DFT results

When Na2MgI4 in I4/mmm, tetragonal is calculated with PET-MAD-S 1.6 (machine-learned potential), the lowest optical phonon at the zone centre (negative if imaginary) is -63.17 cm⁻¹.
When IrSnTe4 in C2/m, monoclinic (uniaxial strain ε = +3% along [001]) is calculated with mBEEF, the density of states within about 0.2 eV of the Fermi level is 0.447 states/eV per atom.
When LiZrIrSi in F-43m is calculated with vdW-DF-cx, the volume is 15 Å³ per atom.
When CuCNSe in P63mc, hexagonal is calculated with PBEsol, the elastic Debye temperature is 252.6 K.